We ran MS1 on ordered Cs0.75K0.25H in Pm-3m, cubic and found that its formation energy is -0.25 eV/atom.